Computed values

| Crystal | Space group | Theory | Remark | Hole mass (harmonic mean over directions) [m_e] |
|---|---|---|---|---|
| Na₂ThBr₃Cl₃ | #157 | rVV10 | doubtful | 2.231 |